MgPbSeTe (space group R3m, no. 160), neutral Cu interstitial defect, 28-atom supercell | DFT-HSE06 (remark: doubtful) | net spin moment of the cell: 1 μB
CsIO3 (space group R3m, no. 160), neutral interstitial I, 35-atom supercell | DFT-PBE | net spin moment of the cell: 1 μB | largest spin moment on one atom: 0.494 μB
antifluorite Rb2Te, P dopant on a Te site, 1 of 8 replaced | PW91 | net spin moment of the cell: 1 μB | largest spin moment on one atom: 0.844 μB
Mg2GeSiN4 (space group I-4), neutral Mg vacancy (site 2 of 2), 40-atom cell | DFT-PBEsol | net spin moment of the cell: 2 μB | largest spin moment on one atom: 0.266 μB
B6As (space group R-3m), Se substituting for As, 1 in 4 | DFT-r2SCAN (remark: doubtful) | net spin moment of the cell: 0.970 μB
MgCdSnSiO6 (space group R3), neutral Cd-on-Sn antisite, 70-atom cell | DFT-r2SCAN | net spin moment of the cell: 2 μB | largest spin moment on one atom: 0.246 μB
Ba2NaOsO6 (space group Fm-3m), neutral H interstitial, 30-atom cell | DFT-r2SCAN | net spin moment of the cell: 4 μB | largest spin moment on one atom: 0.617 μB
LiNiVO4 (space group Cmcm, no. 63), Hg dopant on a Li site, 1 of 4 replaced | DFT-PBE | net spin moment of the cell: 6.998 μB | largest spin moment on one atom: 1.465 μB
ε-MoO3, Ta dopant on a Mo site, 1 of 8 replaced | LDA+U | net spin moment of the cell: 1 μB | largest spin moment on one atom: 0.552 μB
ordered AlP0.6As0.4 (space group Cm, no. 8), neutral As vacancy (site 2 of 2), 30-atom supercell | AM05 (remark: doubtful) | net spin moment of the cell: 0.189 μB | largest spin moment on one atom: 0.017 μB
Mg3Zn3S5Se (space group P3m1, no. 156), Ga dopant on a Zn site (site 1 of 3), 1 of 12 replaced | PBEsol0 (remark: doubtful) | net spin moment of the cell: 0.500 μB | largest spin moment on one atom: 0.122 μB
Sc2InAlO6 (space group R3), Pb substituting for Al, 1 in 4 | DFT-r2SCAN | net spin moment of the cell: 1 μB | largest spin moment on one atom: 0.144 μB
GaSe, neutral Ga vacancy in a sheet, under +2% of biaxial strain in its plane, 36-atom cell | DFT-PBEsol (remark: doubtful) | net spin moment of the cell: 0.424 μB | largest spin moment on one atom: 0.009 μB
anti-CdCl2-type Cs2O, N dopant on an O site, 25% N doping | r²SCAN+D4 | net spin moment of the cell: 1 μB | largest spin moment on one atom: 0.596 μB
ferroelectric NaNO2, P dopant on an O site, 1 of 16 replaced | DFT-PBEsol | net spin moment of the cell: 0.909 μB | largest spin moment on one atom: 0.099 μB
CdCl2, neutral Cl vacancy in a sheet, with +0.8% equibiaxial in-plane strain applied to a 36-atom cell | PBE+D4 | net spin moment of the cell: 1 μB | largest spin moment on one atom: 0.245 μB
InGaO3 (space group R32, no. 155), Zn dopant on an In site, 25% Zn doping | DFT (LDA) | net spin moment of the cell: 0.996 μB | largest spin moment on one atom: 0.156 μB
ZrSnS2Se2 (space group P3m1, no. 156), Sb dopant on a Sn site, 1 of 4 replaced | PBE+D3(BJ) (remark: doubtful) | net spin moment of the cell: 0.484 μB | largest spin moment on one atom: 0.062 μB
ScSi2TaO8 (space group I-4m2, no. 119), Al dopant on a Si site (site 1 of 2), 16.7% Al doping | DFT (LDA) (remark: doubtful: the moment doesn't fit the electron count, so bands are partly filled on this k-mesh) | net spin moment of the cell: 0.744 μB | largest spin moment on one atom: 0.095 μB
Hf2ZrS6 (space group P-3m1, no. 164), As dopant on a S site (site 1 of 3), 1 of 24 replaced | PBE+D3(BJ) (remark: doubtful: the moment doesn't fit the electron count, so bands are partly filled on this k-mesh) | net spin moment of the cell: 0.624 μB | largest spin moment on one atom: 0.107 μB
ordered Mg0.4Zn0.6O (space group R3m, no. 160), neutral Mg vacancy (site 2 of 2), 30-atom supercell | DFT (LDA) | net spin moment of the cell: 1.999 μB | largest spin moment on one atom: 0.408 μB
ordered Hf0.25Zr0.75O2 (space group P-4m2, no. 115), Y dopant on a Zr site (site 2 of 2), 1 of 12 replaced | DFT-PBE (remark: doubtful) | net spin moment of the cell: 0.954 μB
Si2N2O (space group Cmc21), neutral H interstitial, 40-atom cell | DFT (LDA) | net spin moment of the cell: 1 μB | largest spin moment on one atom: 0.739 μB
CaMnF4 (space group I4/mcm), Ba substituting for Ca, 1 in 4 | DFT-PBE | net spin moment of the cell: 20 μB | largest spin moment on one atom: 4.109 μB
WMoS3Te (space group P3m1), As substituting for Te (next to 3 W), 16.7% As | PBE+D3(BJ) (remark: doubtful) | net spin moment of the cell: 0.254 μB | largest spin moment on one atom: 0.044 μB
ordered InP0.4As0.6 (space group Cm, no. 8), neutral In vacancy (site 5 of 5), 30-atom supercell | DFT (LDA) (remark: doubtful) | net spin moment of the cell: 1 μB
Li2TaSbO6 (space group R3, no. 146), neutral Sb vacancy, 40-atom supercell | PW91 | net spin moment of the cell: 5 μB | largest spin moment on one atom: 0.925 μB
K2TaNbO6 (space group Pm, no. 6), Hf dopant on a Nb site, 1 of 4 replaced | DFT-PBE (remark: doubtful) | net spin moment of the cell: 0.161 μB | largest spin moment on one atom: 0.018 μB
Al8P3As2Sb3 (space group P3m1, no. 156), Sn dopant on an As site (site 2 of 2), 1 of 6 replaced | DFT-r2SCAN (remark: doubtful) | net spin moment of the cell: 0.181 μB | largest spin moment on one atom: 0.034 μB
ordered Si1.5Ge1.5N4 (space group R3, no. 146), neutral N vacancy (next to 3 Ge), 28-atom supercell | DFT-PBEsol | net spin moment of the cell: 0.927 μB | largest spin moment on one atom: 0.043 μB
PbFCl-type BaHCl, neutral interstitial H, 24-atom supercell | optB88-vdW | net spin moment of the cell: 1 μB | largest spin moment on one atom: 0.184 μB
BaSnO3 (space group Cmmm, no. 65), neutral Ba vacancy, 30-atom simulation cell, -1.2% equibiaxial strain parallel to (110) | DFT-PBEsol (remark: doubtful: the moment doesn't fit the electron count, so bands are partly filled on this k-mesh) | net spin moment of the cell: 0.964 μB | largest spin moment on one atom: 0.063 μB